LaScBi2O6 (R3), Cd dopant on a Bi site (CdBi) (site 2 of 2), sublattice concentration 1/6 by DFT (PBEsol) => substitution energy 1.31 eV
Ti5TaAl2C4 (P-3m1), neutral Ta vacancy, 48-atom cell, from the pure elements by r2SCAN+SOC => formation energy 5.72 eV
SrMg2N2 (P4mm), neutral Li interstitial, 30-atom cell by r2SCAN meta-GGA => largest shift of a host atom 0.406 Å
La3ScO6(010) (Amm2), t_film = 14.0 Å by MACE-MPA-0 (machine-learned potential) (remark: doubtful: the cell's symmetry or starting geometry may have kept it from a lower structure) => surface energy 1.53 J/m²
Mg2Y2Cu(100) (Ibam), t_film = 12.7 Å by DFT-LDA => work function 2.97 eV
NaLiTe (P-62m) by r2SCAN meta-GGA => lattice constant a 7.486 Å, lattice constant c 4.561 Å
MgAu2ZnAl (P3m1) by HSE06 hybrid DFT => computed band gap 0.00 eV
RbIrTe2 (R-3m), Ru dopant on an Ir site (RuIr), sublattice concentration 1/7 by PBEsol+SOC (remark: doubtful) => net spin moment of the cell 0.106 μB, largest spin moment on one atom 0.013 μB
TiCu3Zn4 (P4/mmm) by r2SCAN meta-GGA => lattice constant a 3.932 Å, lattice constant c 6.840 Å
Mn2As(110) (F-43m), t_film = 7.7 Å by DFT (PBEsol) (remark: doubtful) => surface energy 1.88 J/m²
La2PtGa (P21/m), neutral N interstitial defect (N_{i}), 32 atoms per supercell by r2SCAN meta-GGA => density of states within about 0.4 eV of the Fermi level 0.818 states/eV per atom
TaNb2Mo2Si10(001) (Fmmm), t_film = 11.4 Å by HSE06 hybrid DFT => density of states within about 0.2 eV of the Fermi level 0.404 states/eV per atom
ordered Zn2Sn0.5Ge0.5O4 (I-4m2), Cd dopant on a Zn site (CdZn), sublattice concentration 1/8 by PET-OMat-S+D3(BJ) (machine-learned potential) => substitution energy 0.98 eV
Lu2Ir2O7 (Fd-3m) by optPBE-vdW => density of states within about 0.4 eV of the Fermi level 0.461 states/eV per atom
Pd4Te (P-421c) by r2SCAN meta-GGA => bulk modulus 140 GPa
Na4NiPdCr2F14 (C2/m) by r2SCAN meta-GGA (remark: doubtful: it includes the strain energy of another functional's geometry) => energy of mixing from Na2NiCrF7 and Na2PdCrF7 in the Imma structure -106.9 meV/atom
Co3Ni(100) (I4/mmm), t_film = 5.2 Å by HSE06 hybrid DFT => density of states within about 0.2 eV of the Fermi level 0.229 states/eV per atom, spin polarisation near the Fermi level 7.14 %, largest spin moment on one atom 2.111 μB
Sc6SiSe3S2 (C2/m) by r2SCAN meta-GGA => lattice constant a 6.566 Å, lattice constant b 11.37 Å, lattice constant c 6.657 Å
Ru4Rh3Ni(11-20) (P-6m2), t_film = 5.4 Å by r2SCAN meta-GGA => net magnetic moment 0.51 μB per atom
ordered Mg0.5Cd0.5S0.75Se0.25 (Pmmm) by DFT-LDA => density of states within about 0.4 eV of the Fermi level 0.143 states/eV per atom, shear modulus (Hill average) 45.87 GPa, Young's modulus (Hill average) 116.4 GPa, highest zone-centre vibration of the computed cell 279.9 cm⁻¹, Poisson's ratio (Hill average) 0.269, longitudinal speed of sound in a polycrystal 5.452 km/s
Pt4NiAu (P4/mmm) by PET-OMat-S (machine-learned potential) => shear modulus (Hill average) 53.26 GPa, Young's modulus (Hill average) 147.3 GPa, elastic constant C11 314.4 GPa, elastic constant C12 148.9 GPa, elastic constant C13 183.5 GPa, elastic constant C33 238.6 GPa
ordered AgSn0.5Ge0.5Te2 (Fmm2), neutral Sn vacancy defect (VSn), 32 atoms per supercell by r2SCAN meta-GGA => density of states within about 0.4 eV of the Fermi level 0.389 states/eV per atom
dittmarite-type KH2NiPO5(100), t_film = 5.5 Å by DFT (PBEsol) => net magnetic moment 0.20 μB per atom
Hf4AlP (P4/mcc) by HSE06 hybrid DFT (remark: doubtful: it includes the strain energy of another functional's geometry) => formation energy -0.72 eV per atom